HSE06 ΔSCF on r2SCAN+rVV10 geometries gives a C atom (in C4H13N2OSn; bonded to 3 H and N; one of 4 alike) of the adsorbed product of the step O-Sn(NMe2)3* + H2O → O-Sn(NMe2)2(OH)* + HNMe2 (earlier: Sn(NMe2)4 binds at O-H and loses NMe2 as HNMe2) on hydroxylated wurtzite ZnO(0001), with 5.6 bridging OH per nm² (coverage 0.92 per nm²) (remark: not checked against measurements; the slab has an unscreened polarization field; the product may have lower forms) a C 1s CLS w.r.t. C coordinated to 3 H and 1 N in a free Sn(NMe2)4 molecule of -2.26 eV.

r2SCAN predicts that an O atom (bonded to 2 In and 1 Ga; 3.63 Å from the defect) at an O vacancy (charge +2; the missing O was bonded to 3 In and 1 Ga; nearest metals Ga at 2.0 Å, In at 2.3 Å, In at 2.7 Å, In at 2.8 Å and In at 3.1 Å) in amorphous indium gallium oxide with an atomic In:Ga ratio of 3:1 (remark: such values missed their lab check; a learned potential made the glass) has a C_Q(¹⁷O) of 5.19 MHz and an asymmetry η_Q of the quadrupole coupling tensor of 0.28.

HSE06 predicts that a Ta interstitial defect (Taᵢ) in alpha-alumina (global-minimum configuration found for each charge state) (remark: the same atoms are lower as another defect; a doubtful state; the supercell may bias an open shell's anisotropy; not checked against measurements) has a ΔE_form at ε_vol = -1.5% (hydrostatic), q = +4, E_F at VBM of 616 meV, a ΔE_form at ε_vol = +1.5% (hydrostatic), q = +4, E_F at VBM of -602 meV, a formation enthalpy change of the defect in charge state +4 with -2% equibiaxial strain in the (001) plane, Fermi energy at the valence-band edge of 1295 meV, a formation enthalpy change of the defect in charge state +4 with +2% equibiaxial strain in the (001) plane, Fermi energy at the valence-band edge of -352 meV, a ΔE_f (q = +4, E_F = E_VBM) at -1% strain under uniaxial stress along [100] of 224 meV and a ΔE_f (q = +4, E_F = E_VBM) at +1% strain under uniaxial stress along [100] of -66 meV.

r2SCAN+rVV10 gives the reaction SnCl2(g) + H* → SnHCl2* (insertion in a surface bond) at a surface Ge atom on H-covered Ge(001)-2×1 (2.56 nm² cell) a R(Sn-Ge) in the transition-state geometry, new bond of 2.75 Å, a R(Sn-H) in the transition-state geometry, new bond of 1.88 Å, a R(Ge-H) in the transition-state geometry, bond broken of 2.10 Å and a lower bound on the imaginary vibrational wavenumber of the transition state of 248 cm-1.

LAK on r2SCAN geometries gives an O atom (bonded to 4 Zn; 3.22 Å from the defect) at an O vacancy holding one H (charge +1; as H on metal; the missing O was bonded to 1 Ga and 3 Zn; nearest metals Zn at 1.7 Å, Zn at 2.3 Å, Zn at 2.5 Å, Zn at 2.6 Å and Ga at 3.3 Å) in amorphous gallium zinc oxide with an atomic Ga:Zn ratio of 1:2 (remark: such values missed their lab check; a learned potential made the glass; includes a lasting rearrangement of the glass) a C_Q(¹⁷O) of -2.08 MHz.

r2SCAN gives Mg-site Li adjacent to Mg-site B (Li_{Mg}–B_{Mg}) in periclase (magnesium oxide) (charge 0, Cs symmetry, local vibrational mode: the 4th highest of 4) (remark: its lab check passed, but had no case like this) a harmonic vibrational frequency shift on substituting ¹⁰B for the defect's ¹¹B of 20.9 cm-1.

DD-PBE0 on HSE06 geometries predicts that Hf-site Sn adjacent to O-site C (Sn_{Hf}–C_{O}) in monoclinic hafnium oxide (charge +1, spin 1/2, on the O site with 3 Hf at a mean 2.08 Å, about C1 symmetry, nucleus: C with 1 O at 1.41 Å, 1 Sn at 2.14 Å and 2 Hf at 2.31 to 2.33 Å, part of the defect and with the most spin) (remark: this charge is never the stable one) has an A_iso(¹³C) of 93.6 MHz, a ¹³C anisotropic hyperfine parameter b (A∥ = a + 2b) of 63.5 MHz and a N↑ − N↓ in the atom's Voronoi cell of 0.683 electrons.

PBEsol predicts that WC (P-6m2) (WC-type structure, under a constant hydrostatic tension of 2 GPa, in shear on (0001) along [1-100], other stresses relaxed, stress and strain counted from the hydrostatic state) has a true stress in shear at 15.6% strain of 36.2 GPa, a true stress in shear at 17.5% strain of 35.3 GPa and a true stress in shear at 21% strain of 31.7 GPa.

DD-r2SCAN predicts that a missing In atom adjacent to Zn-site Mg (v_{In}–Mg_{Zn}) in IGZO (No. 10) (with an ordered cation distribution, In sublattice site surrounded by 6 O at 2.19 Å on average, net spin moment 1 μB when the charge is 0 and 2 μB when it is -1, in a metastable geometry when it is 0) (remark: the same atoms are lower as another defect; may be a broken-symmetry spin state; the pair isn't bound at some charges; such values missed their lab check) has a classical (Franck-Condon) emission energy for radiative electron capture at charge 0 of 2.31 eV and a vertical optical ionization energy, hole to the valence band, initial charge state 0 of 1.77 eV.

r2SCAN predicts that calcium-doped Hf₀.₇₅Zr₀.₂₅O₂ in the polar Pca2_1 phase, Ca on 3.12% of cation sites with compensating V_O on 1.56% of O sites (no applied stress, random alloy modelled by one Hf₂₃Zr₈CaO₆₃ SQS, single-domain, axis convention: 1 the longest axis, 3 parallel to P on the fluorite-referenced branch) (remark: not checked against measurements) has a stiffness matrix element C11 of 366 GPa, a stiffness matrix element C22 of 392 GPa, a stiffness matrix element C33 of 392 GPa, a stiffness matrix element C23 of 129 GPa, a stiffness matrix element C13 of 111 GPa and a stiffness matrix element C12 of 142 GPa.

RPBE//rev-vdW-DF2 predicts that the reaction MoCp(CO)2(NO)* → Mo(cyclo[CCHCHCHCH])(CO)2(NO)* + H* on Mo(110) precovered with 6.8 O per nm² (periodic surface cell of 1.75 square nanometres) (remark: an adsorbed state may be short-lived; the barrier may be too high, as the path starts above the reactants' lowest state) has a forward activation barrier from the adsorbed reactant of 1.89 eV.

HSE06 predicts that Al-site Er (Er_{Al}) in Ga₃AlP₄ (No. 215) (atomically ordered alloy) has a minimum Er–P interatomic distance in charge state 0 of 2.63 Å and an Er displacement from the ideal lattice site, charge state 0 of 0.03 Å.

binary-encounter-Bethe (BEB) theory on G0W0 levels//ωB97X-D3(BJ) gives gaseous AlMeI2 (name: diiodo(methyl)aluminium) (remark: not checked against measurements) an electron energy at the peak of the ionisation cross section of 56 eV.

HSE06 predicts that an O vacancy near the interface of m-ZrO₂(001) on a-SiO₂ (3.5 Å into monoclinic ZrO₂ from interface 2, site bonded to 3 Zr) (remark: one site in one model; this method missed its lab check) has an A_iso(91Zr) of the atom with the highest spin population, q = +1 of -126.1 MHz.

rev-vdW-DF2 predicts that the band of the symmetric C-H stretch of CH3 bonded to Si (one mode per cell) at the reacting site after the step SiMe3(NMe2) → SiMe3* + NMe2* on clean (0001) surface of the β polymorph of Si₃N₄ (slab model with a cell area of 1.5 nm²) (remark: the product may have lower forms) has an average bond length for the stretching mode of 1.103 Å.

RPBE on rescaled r2SCAN geometries predicts that cleavage along the (001) plane of nickel germanide (No. 62) (MnP type, b < a < c, cleaved between planes spaced 1.00 Å apart, Ge-terminated on both sides, reconstructed 5.31 × 6.91 Å surface cell) (remark: not checked against measurements) has a relaxed work of separation W_sep for the lowest-energy structure found with r2SCAN (both surfaces combined) of 2.20 J m⁻².

TASK predicts that W_Si near the SiO₂/Si₃N₄ interface (d = 1.2 Å from interface 2 into a-SiO₂, first shell 1 N / 3 O) (remark: one site in one model; a metastable level in HSE06; includes a wider rearrangement of the stack; the same calculation in HSE06 missed its lab check) has an ε(0/-1) − E_VBM, a-Si₃N₄ of 3.38 eV.

r2SCAN+rVV10 on rescaled rev-vdW-DF2 geometries predicts that Zn_Ti in Ti(0001) (site depth 4.5 Å) (remark: the same calculation in rev-vdW-DF2 missed its lab check on pure metals; magnetic, but relaxed without spin) has a ΔE_sub (Zn from Zn(s), Ti to Ti(s)) of -0.40 eV.

HSE06 gives a missing Al atom adjacent to Al-site Zr (v_{Al}–Zr_{Al}) in wurtzite aluminum nitride (No. 186) (charge +1, spin 3/2, about Cs symmetry, nucleus: Al with 4 N at 1.87 to 1.88 Å, 1.88 Å from the atom with the most spin, mean of 2 alike) (remark: the ground state is unsure; the isotropic part lacks core polarization) an aluminum-27 A-tensor principal value closest to zero of -8.99 MHz, a ²⁷Al principal hyperfine constant A_ii (middle in magnitude) of -9.98 MHz and a ²⁷Al principal hyperfine constant A_ii (largest in magnitude) of -10.2 MHz.

r2SCAN gives an In atom (bonded to 5 O; 2.98 Å from the defect) at interstitial H (charge +1; as a hydroxyl; nearest metals In at 2.6 Å, In at 2.7 Å, In at 2.8 Å, In at 2.9 Å and In at 3.0 Å) in amorphous indium zinc oxide with an atomic In:Zn ratio of 5:1 (remark: not checked against measurements; a learned potential made the glass; without the cell's charged background, about 0.2 eV higher per unit of positive charge; with the core hole its sign may differ) an In 1s binding energy shift without final-state effects, relative to the In average in the defect-free film of 0.07 eV and an initial-state contribution to the In 1s binding energy shift, referenced to the same atom with no defect present of 0.16 eV.

DD-PBE0 on HSE06 geometries gives Hf on La's site next to Hf on La's site in hexagonal La2O3 (P-3m1) (charge -1, spin 1/2, about C1 symmetry, nucleus: La with 7 O at 2.31 to 2.79 Å, 3.84 Å from the atom with the most spin) (remark: this charge is never the stable one; the cell is far too small for this state; the isotropic part lacks core polarization) a ¹³⁹La isotropic hyperfine coupling constant of 20.8 MHz and an anisotropic ¹³⁹La hyperfine coupling constant b (A∥ = a + 2b) of -0.40 MHz.

r2SCAN gives an O atom (bonded to 2 In and 2 Zn; 2.65 Å from the defect) at an O vacancy holding one H (charge +1; as H on metal; the missing O was bonded to 1 In and 3 Zn; nearest metals Zn at 1.7 Å, Zn at 2.2 Å, In at 2.2 Å, Zn at 2.5 Å and Zn at 3.2 Å) in amorphous indium zinc oxide with an atomic In:Zn ratio of 1:3 (remark: such values missed their lab check; a learned potential made the glass) a C_Q(¹⁷O) of 1.53 MHz and an asymmetry η_Q of the quadrupole coupling tensor of 0.32.

ωB97M-V//ωB97X-D3(BJ) predicts that the gas-phase dissociative ionization e⁻ + NiH(iPr-amd) → NiH + iPr-amd⁺ (rearranged) + 2 e⁻ (iPr-amd: N,N'-diisopropylacetamidinato) (remark: not checked against measurements) has a thermochemical onset at 0 K of 8.46 eV.

PBEsol gives H diffusion along the coincidence interface of Ir(111) with TiN(001) (matched at 16:11 surface cells, rotated by 4.3°, TiN strained by 3.6% and 0.3%) (remark: the same calculation in r2SCAN missed its lab check; an idealized interface) a diffusion activation energy along [-101], including any defect formation of 0.30 eV, a diffusion activation energy along [1-21], including any defect formation of 0.30 eV, an activation energy in the easiest direction minus the bulk value of -0.13 eV and a segregation-corrected activation energy difference, Q_gb + E_seg − Q_bulk (easiest direction) of -0.91 eV.

optB88-vdW on rescaled r2SCAN+rVV10 geometries gives cleavage along the (0001) plane of hafnium disulfide (No. 164) (1T polytype, cleaved between atomic planes 3.00 Å apart, S-terminated on both sides) (remark: not checked against measurements) an ideal work of separation to form two surfaces relaxed with (1×1) periodicity of 0.365 J m⁻², a rigid decohesion energy (sum over both surfaces, no relaxation) of 0.365 J m⁻² and a σ_max in rigid decohesion (estimated at the r2SCAN+rVV10 peak-traction opening) of 1.66 GPa.

HSE06 gives As on Si's site next to B on C's site in 4H-SiC (P63mc) (4H polytype, charge +1, spin 1/2, on the quasi-cubic site of C and the quasi-cubic site of Si, about C1 symmetry, nucleus: Si with 4 C at 1.88 to 1.91 Å, 4.77 Å from the atom with the most spin) (remark: probably depends on the cell's size; rough, as it's sensitive to the k-mesh; the isotropic part lacks core polarization) a ²⁹Si isotropic hf coupling (A_xx + A_yy + A_zz)/3 of 11.6 MHz and a silicon-29 dipolar hyperfine coupling constant (A∥ − A_iso)/2 of -3.58 MHz.

r2SCAN+rVV10 gives a SnSSe (Se-Sn-S from the bottom) on SnS₂ bilayer sliding from AbC AcB to AbC BaC stacking (stacking sequence read from the bottom up, capital letters denote anions, lattice-matched by strain) (remark: not checked against measurements) a lattice constant of 3.694 Å, a biaxial strain in the SnS₂ layer of 1.07 %, a biaxial strain of the SnSSe (Se-Sn-S from the bottom) layer of -1.12 %, an absolute electrostatic potential step across an isolated SnSSe layer on this lattice of 0.303 V, an electrostatic potential step change (top − bottom, in vacuum) of -14.3 mV and a switchable 2D polarisation (half the magnitude of the change in vertical dipole per unit area) of 0.063 pC/m.

r2SCAN gives layered hexagonal (held flat) GaN with Li on 2.08% of the cation sites and Si on 4.17% of the cation sites (stress-free, one quasi-random Ga45Si2LiN48 cell) (remark: not checked against measurements) an energy referenced to the wurtzite polymorph of 477.1 meV per formula unit.

PBEsol ΔSCF on r2SCAN+rVV10 geometries predicts that an N atom (in C8H20N2OTa; bonded to C and Ta) of the adsorbed product of the step O-Ta(NtBu)(NEt2)2* + H2O → O-Ta(NtBu)(NEt2)(OH)* + HNEt2 (earlier: Ta(NtBu)(NEt2)3 binds at O-H and loses NEt2 as HNEt2) on amorphous Ta₂O₅ with 4.7 OH groups/nm² (surface coverage 0.79 nm⁻²) (remark: its lab check passed, but had no case like this; one small patch, and a learned potential made the glass; the surface is metastable, as it has a lower form; the product may have lower forms) has a binding energy E_b of the nitrogen 1s level with respect to the vacuum level of the surface without adsorbates (calibrated to one measured line) of 401.79 eV.

DD-PBE0 on HSE06 geometries gives Hf-site Sr adjacent to O-site C (Sr_{Hf}–C_{O}) in HZO (No. 7) (polar orthorhombic phase, Hf and Zr in alternate (001) planes, charge +1, spin 1/2, on the O site with 2 Hf and 2 Zr at a mean 2.19 Å, about C1 symmetry, nucleus: C with 2 O at 1.38 to 1.39 Å, 1 Zr at 2.28 Å and 2 Hf at 2.36 to 2.75 Å, part of the defect and with the most spin) (remark: this charge is never the stable one) an A_iso(¹³C) of 69.8 MHz, a ¹³C anisotropic hyperfine parameter b (A∥ = a + 2b) of 61.9 MHz and a N↑ − N↓ in the atom's Voronoi cell of 0.557 electrons.

rev-vdW-DF2 predicts that Ni(CH₂CHCH₂)₂* + H* → Ni(CH₂CHCH₂)* + CH₃CHCH₂* over the Al/Ni-terminated (110) face of NiAl at an initial H coverage of 10.7 nm⁻² (periodic surface cell of 0.94 square nanometres) (remark: this method missed its lab check on clean surfaces' barriers; the layer rearranges into a higher form than its reference, and a lower one may exist; the clean surface was searched harder than the layer) has a ΔE_TS relative to the clean surface (gas-phase reference for both) of 0.88 eV.

ωB97M-V/C-PCM//B3LYP-D4 predicts that the aqueous cleavage of the Si-Si bond of Si(OH)3-Si(OH)3 (a cluster model of silicon) by F⁻ (3 further explicit waters, etchant at 1 mol/L, associative path) (remark: this method missed its lab check) has a largest free energy barrier at 25 °C measured from the reactants or any preceding minimum of 57.7 kJ mol⁻¹ and a log₁₀(k_TST/s⁻¹) per bond (25 °C, [etchant] = 1 M) of 2.7.